Boltzmann equation in r2SCAN+rVV10, with Po's mass set to 127.6 run on Be₂PoTe in I4̄2d, no. 122, temperature: 300, mass of: Po, mass: 127.6 finished: Tr(κph)/3 at T = 300 K from the phonon Boltzmann equation at the r2SCAN level, with one atomic species assigned a different mass = 71.42 W/m·K, r2SCAN Boltzmann-transport lattice thermal conductivity κl along the best-conducting direction at 300 K after mass substitution on one element = 74.40 W/m·K, minimum over directions of the lattice thermal conductivity κl at 300 K from r2SCAN Boltzmann transport with mass substitution on one element = 65.45 W/m·K, lattice thermal conductivity anisotropy κ_max/κ_min at 300 K with one element's mass changed (BTE, r2SCAN) = 1.14, κ_lat (avg., isotopically pure, 300 K, r2SCAN-BTE, mass of one element modified) = 98.44 W/m·K, mean phonon Γ/ω at 300 K (r2SCAN BTE, atomic mass of one species altered) = 0.24 %
Boltzmann equation in r2SCAN, with Te's mass set to 79 run on CuGaTeS in Cc, no. 9, temperature: 300, mass of: Te, mass: 79.0 finished: Tr(κph)/3 at T = 300 K from the phonon Boltzmann equation at the r2SCAN level, with one atomic species assigned a different mass = 7.68 W/m·K, r2SCAN Boltzmann-transport lattice thermal conductivity κl along the best-conducting direction at 300 K after mass substitution on one element = 8.72 W/m·K, minimum over directions of the lattice thermal conductivity κl at 300 K from r2SCAN Boltzmann transport with mass substitution on one element = 6.70 W/m·K, lattice thermal conductivity anisotropy κ_max/κ_min at 300 K with one element's mass changed (BTE, r2SCAN) = 1.30, κ_lat (avg., isotopically pure, 300 K, r2SCAN-BTE, mass of one element modified) = 7.73 W/m·K, mean phonon Γ/ω at 300 K (r2SCAN BTE, atomic mass of one species altered) = 2.03 %
Boltzmann equation in r2SCAN, with S's mass set to 79 run on PdPtS2 in Pmmm, temperature: 300, mass of: S, mass: 79.0 finished: Tr(κph)/3 at T = 300 K from the phonon Boltzmann equation at the r2SCAN level, with one atomic species assigned a different mass = 37.19 W/m·K, r2SCAN Boltzmann-transport lattice thermal conductivity κl along the best-conducting direction at 300 K after mass substitution on one element = 50.05 W/m·K, minimum over directions of the lattice thermal conductivity κl at 300 K from r2SCAN Boltzmann transport with mass substitution on one element = 28.88 W/m·K, lattice thermal conductivity anisotropy κ_max/κ_min at 300 K with one element's mass changed (BTE, r2SCAN) = 1.73, κ_lat (avg., isotopically pure, 300 K, r2SCAN-BTE, mass of one element modified) = 38.27 W/m·K, mean phonon Γ/ω at 300 K (r2SCAN BTE, atomic mass of one species altered) = 0.40 %
Boltzmann equation in r2SCAN, with Ir's mass set to 102.9 run on AlIrO3 in P63/mmc, temperature: 300, mass of: Ir, mass: 102.9 finished: Tr(κph)/3 at T = 300 K from the phonon Boltzmann equation at the r2SCAN level, with one atomic species assigned a different mass = 121.73 W/m·K, r2SCAN Boltzmann-transport lattice thermal conductivity κl along the best-conducting direction at 300 K after mass substitution on one element = 160.41 W/m·K, minimum over directions of the lattice thermal conductivity κl at 300 K from r2SCAN Boltzmann transport with mass substitution on one element = 44.37 W/m·K, lattice thermal conductivity anisotropy κ_max/κ_min at 300 K with one element's mass changed (BTE, r2SCAN) = 3.62, κ_lat (avg., isotopically pure, 300 K, r2SCAN-BTE, mass of one element modified) = 122.77 W/m·K, mean phonon Γ/ω at 300 K (r2SCAN BTE, atomic mass of one species altered) = 0.28 %
Boltzmann equation in r2SCAN, with Mg's mass set to 65.4 run on MgBe2S3 in Cmc21, temperature: 300, mass of: Mg, mass: 65.4 finished: Tr(κph)/3 at T = 300 K from the phonon Boltzmann equation at the r2SCAN level, with one atomic species assigned a different mass = 16.40 W/m·K, r2SCAN Boltzmann-transport lattice thermal conductivity κl along the best-conducting direction at 300 K after mass substitution on one element = 17.73 W/m·K, minimum over directions of the lattice thermal conductivity κl at 300 K from r2SCAN Boltzmann transport with mass substitution on one element = 14.94 W/m·K, lattice thermal conductivity anisotropy κ_max/κ_min at 300 K with one element's mass changed (BTE, r2SCAN) = 1.19, κ_lat (avg., isotopically pure, 300 K, r2SCAN-BTE, mass of one element modified) = 17.06 W/m·K, mean phonon Γ/ω at 300 K (r2SCAN BTE, atomic mass of one species altered) = 0.76 %
Boltzmann equation in r2SCAN, with Sc's mass set to 114.8 run on ScIn2Ga3O9 in P63cm, temperature: 300, mass of: Sc, mass: 114.8 finished: Tr(κph)/3 at T = 300 K from the phonon Boltzmann equation at the r2SCAN level, with one atomic species assigned a different mass = 12.44 W/m·K, r2SCAN Boltzmann-transport lattice thermal conductivity κl along the best-conducting direction at 300 K after mass substitution on one element = 12.74 W/m·K, minimum over directions of the lattice thermal conductivity κl at 300 K from r2SCAN Boltzmann transport with mass substitution on one element = 12.29 W/m·K, lattice thermal conductivity anisotropy κ_max/κ_min at 300 K with one element's mass changed (BTE, r2SCAN) = 1.04, κ_lat (avg., isotopically pure, 300 K, r2SCAN-BTE, mass of one element modified) = 12.50 W/m·K, mean phonon Γ/ω at 300 K (r2SCAN BTE, atomic mass of one species altered) = 1.83 %
Boltzmann equation in r2SCAN, with Nd's mass set to 247 run on NdBiTeO₆ in P2₁2₁2₁, no. 19, temperature: 300, mass of: Nd, mass: 247.0 finished: Tr(κph)/3 at T = 300 K from the phonon Boltzmann equation at the r2SCAN level, with one atomic species assigned a different mass = 1.90 W/m·K, r2SCAN Boltzmann-transport lattice thermal conductivity κl along the best-conducting direction at 300 K after mass substitution on one element = 1.97 W/m·K, minimum over directions of the lattice thermal conductivity κl at 300 K from r2SCAN Boltzmann transport with mass substitution on one element = 1.83 W/m·K, lattice thermal conductivity anisotropy κ_max/κ_min at 300 K with one element's mass changed (BTE, r2SCAN) = 1.08, κ_lat (avg., isotopically pure, 300 K, r2SCAN-BTE, mass of one element modified) = 1.91 W/m·K, mean phonon Γ/ω at 300 K (r2SCAN BTE, atomic mass of one species altered) = 2.48 %
Boltzmann equation in r2SCAN, with V's mass set to 109 run on CrVO4-type VPO₄ in Cmcm, no. 63, temperature: 300, mass of: V, mass: 109.0 (remark: without scattering by spins) finished: Tr(κph)/3 at T = 300 K from the phonon Boltzmann equation at the r2SCAN level, with one atomic species assigned a different mass = 18.12 W/m·K, r2SCAN Boltzmann-transport lattice thermal conductivity κl along the best-conducting direction at 300 K after mass substitution on one element = 22.08 W/m·K, minimum over directions of the lattice thermal conductivity κl at 300 K from r2SCAN Boltzmann transport with mass substitution on one element = 14.89 W/m·K, lattice thermal conductivity anisotropy κ_max/κ_min at 300 K with one element's mass changed (BTE, r2SCAN) = 1.48, κ_lat (avg., isotopically pure, 300 K, r2SCAN-BTE, mass of one element modified) = 18.13 W/m·K, r2SCAN phonon thermal conductivity in the a direction at 300 K from Boltzmann transport theory with one element's mass artificially altered = 22.08 W/m·K
Boltzmann equation in r2SCAN, with Ir's mass set to 48 run on IrBO₃ in R3̄c, no. 167, temperature: 300, mass of: Ir, mass: 48.0 finished: Tr(κph)/3 at T = 300 K from the phonon Boltzmann equation at the r2SCAN level, with one atomic species assigned a different mass = 65.43 W/m·K, r2SCAN Boltzmann-transport lattice thermal conductivity κl along the best-conducting direction at 300 K after mass substitution on one element = 65.83 W/m·K, minimum over directions of the lattice thermal conductivity κl at 300 K from r2SCAN Boltzmann transport with mass substitution on one element = 64.64 W/m·K, lattice thermal conductivity anisotropy κ_max/κ_min at 300 K with one element's mass changed (BTE, r2SCAN) = 1.02, κ_lat (avg., isotopically pure, 300 K, r2SCAN-BTE, mass of one element modified) = 66.33 W/m·K, mean phonon Γ/ω at 300 K (r2SCAN BTE, atomic mass of one species altered) = 0.34 %
Boltzmann equation in r2SCAN, with Co's mass set to 55.9 run on ZnCoS₂ in P4̄m2, no. 115, temperature: 300, mass of: Co, mass: 55.9 (remark: without scattering by spins) finished: Tr(κph)/3 at T = 300 K from the phonon Boltzmann equation at the r2SCAN level, with one atomic species assigned a different mass = 41.59 W/m·K, r2SCAN Boltzmann-transport lattice thermal conductivity κl along the best-conducting direction at 300 K after mass substitution on one element = 43.08 W/m·K, minimum over directions of the lattice thermal conductivity κl at 300 K from r2SCAN Boltzmann transport with mass substitution on one element = 38.62 W/m·K, lattice thermal conductivity anisotropy κ_max/κ_min at 300 K with one element's mass changed (BTE, r2SCAN) = 1.12, κ_lat (avg., isotopically pure, 300 K, r2SCAN-BTE, mass of one element modified) = 45.11 W/m·K, r2SCAN phonon thermal conductivity in the a direction at 300 K from Boltzmann transport theory with one element's mass artificially altered = 43.08 W/m·K
Boltzmann equation in r2SCAN, with Si's mass set to 72.6 run on Ge₉Si in I4̄, no. 82, temperature: 300, mass of: Si, mass: 72.6 finished: Tr(κph)/3 at T = 300 K from the phonon Boltzmann equation at the r2SCAN level, with one atomic species assigned a different mass = 52.80 W/m·K, r2SCAN Boltzmann-transport lattice thermal conductivity κl along the best-conducting direction at 300 K after mass substitution on one element = 53.54 W/m·K, minimum over directions of the lattice thermal conductivity κl at 300 K from r2SCAN Boltzmann transport with mass substitution on one element = 51.30 W/m·K, lattice thermal conductivity anisotropy κ_max/κ_min at 300 K with one element's mass changed (BTE, r2SCAN) = 1.04, κ_lat (avg., isotopically pure, 300 K, r2SCAN-BTE, mass of one element modified) = 58.84 W/m·K, mean phonon Γ/ω at 300 K (r2SCAN BTE, atomic mass of one species altered) = 0.40 %
Boltzmann equation in r2SCAN, with Al's mass set to 69.7 run on MnAlSi in I4mm, no. 107, temperature: 300, grain: 20, mass of: Al, mass: 69.7 finished: Tr(κph)/3 at T = 300 K from the phonon Boltzmann equation at the r2SCAN level, with one atomic species assigned a different mass = 20.19 W/m·K, r2SCAN Boltzmann-transport lattice thermal conductivity κl along the best-conducting direction at 300 K after mass substitution on one element = 21.98 W/m·K, minimum over directions of the lattice thermal conductivity κl at 300 K from r2SCAN Boltzmann transport with mass substitution on one element = 16.60 W/m·K, lattice thermal conductivity anisotropy κ_max/κ_min at 300 K with one element's mass changed (BTE, r2SCAN) = 1.32, κ_lat (avg., isotopically pure, 300 K, r2SCAN-BTE, mass of one element modified) = 20.32 W/m·K, mean phonon Γ/ω at 300 K (r2SCAN BTE, atomic mass of one species altered) = 0.60 %
Boltzmann equation in r2SCAN, with N's mass set to 4 run on wurtsalt ZnZrN₂ in P3m1, no. 156, temperature: 300, grain: 20, mass of: N, mass: 4.0 finished: Tr(κph)/3 at T = 300 K from the phonon Boltzmann equation at the r2SCAN level, with one atomic species assigned a different mass = 9.74 W/m·K, r2SCAN Boltzmann-transport lattice thermal conductivity κl along the best-conducting direction at 300 K after mass substitution on one element = 10.57 W/m·K, minimum over directions of the lattice thermal conductivity κl at 300 K from r2SCAN Boltzmann transport with mass substitution on one element = 8.09 W/m·K, lattice thermal conductivity anisotropy κ_max/κ_min at 300 K with one element's mass changed (BTE, r2SCAN) = 1.31, κ_lat (avg., isotopically pure, 300 K, r2SCAN-BTE, mass of one element modified) = 10.15 W/m·K, mean phonon Γ/ω at 300 K (r2SCAN BTE, atomic mass of one species altered) = 2.37 %
Boltzmann equation in r2SCAN, with P's mass set to 65.4 run on Zn₂PN₃ in Cmc2₁, no. 36, temperature: 300, mass of: P, mass: 65.4 finished: Tr(κph)/3 at T = 300 K from the phonon Boltzmann equation at the r2SCAN level, with one atomic species assigned a different mass = 30.20 W/m·K, r2SCAN Boltzmann-transport lattice thermal conductivity κl along the best-conducting direction at 300 K after mass substitution on one element = 33.54 W/m·K, minimum over directions of the lattice thermal conductivity κl at 300 K from r2SCAN Boltzmann transport with mass substitution on one element = 28.48 W/m·K, lattice thermal conductivity anisotropy κ_max/κ_min at 300 K with one element's mass changed (BTE, r2SCAN) = 1.18, κ_lat (avg., isotopically pure, 300 K, r2SCAN-BTE, mass of one element modified) = 31.28 W/m·K, mean phonon Γ/ω at 300 K (r2SCAN BTE, atomic mass of one species altered) = 1.19 %
Boltzmann equation in r2SCAN, with N's mass set to 31 run on ZnGa2SnN4 in I-42m, temperature: 300, mass of: N, mass: 31.0 finished: Tr(κph)/3 at T = 300 K from the phonon Boltzmann equation at the r2SCAN level, with one atomic species assigned a different mass = 56.56 W/m·K, r2SCAN Boltzmann-transport lattice thermal conductivity κl along the best-conducting direction at 300 K after mass substitution on one element = 58.96 W/m·K, minimum over directions of the lattice thermal conductivity κl at 300 K from r2SCAN Boltzmann transport with mass substitution on one element = 55.35 W/m·K, lattice thermal conductivity anisotropy κ_max/κ_min at 300 K with one element's mass changed (BTE, r2SCAN) = 1.07, κ_lat (avg., isotopically pure, 300 K, r2SCAN-BTE, mass of one element modified) = 59.74 W/m·K, mean phonon Γ/ω at 300 K (r2SCAN BTE, atomic mass of one species altered) = 0.43 %
Boltzmann equation in r2SCAN, with Rb's mass set to 204.4 run on Rb₂ZnSiTe₄ in I4̄2m, no. 121, temperature: 300, mass of: Rb, mass: 204.4 finished: Tr(κph)/3 at T = 300 K from the phonon Boltzmann equation at the r2SCAN level, with one atomic species assigned a different mass = 0.89 W/m·K, r2SCAN Boltzmann-transport lattice thermal conductivity κl along the best-conducting direction at 300 K after mass substitution on one element = 1.60 W/m·K, minimum over directions of the lattice thermal conductivity κl at 300 K from r2SCAN Boltzmann transport with mass substitution on one element = 0.54 W/m·K, lattice thermal conductivity anisotropy κ_max/κ_min at 300 K with one element's mass changed (BTE, r2SCAN) = 2.98, κ_lat (avg., isotopically pure, 300 K, r2SCAN-BTE, mass of one element modified) = 0.92 W/m·K, mean phonon Γ/ω at 300 K (r2SCAN BTE, atomic mass of one species altered) = 2.69 %